compound; space group; functional; remark; result; experiment
gold(111)/tin dioxide (110) interface; -; r²SCAN+rVV10; this method failed a lab check: a work of adhesion's change between two substrates; "separation work 1.07 J/m²; interfacial work of adhesion (bounded above by 2γ of the metal) 1.07 J/m²; equilibrium contact angle 97 °"; -
HoTl(110) [Pm-3m]/titanium dioxide (110) [P4_2/mnm] interface; -; r²SCAN+rVV10; this method failed a lab check: work of separation; ideal work of separation (W_sep) 2.28 J/m²; -
Fm-3m ZrB12(110) on Fd-3m Gd2Sn2O7(110); -; r²SCAN+rVV10; -; "shortest nearest-neighbour distance across the interface 1.36 Å; interface dipole 0.24 eV"; -
beryllium sulfide; F-43m; HSE06; -; calculated band gap 4.08 eV; band gap = 5.5 eV
Sr0.5Pb0.5HfO3/lanthanum scandate interface on LaScO3(001); -; a dielectric-dependent hybrid with spin–orbit coupling; -; "Ev(Sr0.5Pb0.5HfO3) - Ev(LaScO3) 0.801 eV; calculated Eg(Sr0.5Pb0.5HfO3) 4.179 eV; calculated Eg(LaScO3) 6.168 eV"; -
dysprosium(10-11) [P6_3/mmc]/Sr2Sn(101) [Pnma] interface; -; r²SCAN+rVV10; -; "shortest nearest-neighbour distance across the interface 3.07 Å; interface dipole 0.63 eV"; -
InAlSb (In content 68.75%)/indium antimonide interface on InP0.0625Sb0.9375(001); -; HSE06 with spin–orbit coupling; -; "Ec(InSb) - Ec(In0.6875Al0.3125Sb) -0.317 eV; Ev(In0.6875Al0.3125Sb) - Ev(InSb) -0.104 eV; calculated Eg(In0.6875Al0.3125Sb) 0.518 eV; calculated Eg(InSb) 0.097 eV"; -
Bi2In4S9(100) [P2_1/m]/sodium pentasulfide (011) [Pnma] interface; -; r²SCAN+rVV10; -; "ideal work of separation (W_sep) 0.15 J/m²; shortest nearest-neighbour distance across the interface 2.83 Å; interface dipole 0.47 eV"; -
ditungsten carbide (101) [Pbcn]/Cu3AsS4(010) [Pmn2_1] interface; -; r²SCAN+rVV10; -; "shortest nearest-neighbour distance across the interface 2.06 Å; interface dipole -0.88 eV"; -
P2/c InNbO4(110) on P-4m2 InGaAs2(100) [zincblende (110)]; -; r²SCAN+rVV10; -; "ideal work of separation (W_sep) 0.63 J/m²; shortest nearest-neighbour distance across the interface 1.90 Å; interface dipole 0.16 eV"; -
gallium nitride (10-10) covered by Au5Sn; -; r²SCAN; -; interfacial energy per unit area (γ_int) 0.84 J/m²; -
Fm-3m HoS(100) on R-3m RbHoS2(10-11); -; r²SCAN+rVV10; this method failed a lab check: work of separation; ideal work of separation (W_sep) 0.49 J/m²; -
germanium nitride (10-10) [P31c]/lanthanum oxyfluoride (100) [P4/nmm] interface; -; r²SCAN+rVV10; -; "ideal work of separation (W_sep) 1.89 J/m²; shortest nearest-neighbour distance across the interface 1.73 Å; interface dipole 1.39 eV"; -
AlGaAs (Al content 43.75%)/GaAsP (P content 37.5%) interface on GaAs(110); -; HSE06 with spin–orbit coupling; -; "Ec(GaAs0.625P0.375) - Ec(Al0.4375Ga0.5625As) -0.242 eV; Ev(Al0.4375Ga0.5625As) - Ev(GaAs0.625P0.375) -0.131 eV; calculated Eg(Al0.4375Ga0.5625As) 1.921 eV; calculated Eg(GaAs0.625P0.375) 1.548 eV"; -
niobium(111) [Im-3m] contact to lanthanum oxyselenide (0001) [P-3m1]; -; r²SCAN+rVV10 with HSE06 band edges; this method failed a lab check: a barrier's change between two metals on one substrate; "electron Schottky barrier 0.85 eV; hole Schottky barrier 2.41 eV"; -
a-P2O5/Si3Ge stack; -; r²SCAN; "a learned potential made the glass; this method failed its lab check"; "density of the insulating layer 1.923 g cm⁻³; electronic dielectric constant of the gate insulator 1.993"; -